DFT results

Formula, Space group, System, Method, a [Å], Unit-cell edge length b [Å], Unit-cell parameter c [Å], Average nearest-neighbor distance at the 3-coordinate dopant site [Å], Change in cell volume per atom [%]
V2TaMoS8, Pmm2, "iodine substituting for sulfur (site 4 of 4), sublattice concentration 1/16", r²SCAN+D3(BJ), 3.238, 12.35, 5.612, 2.727, 3.560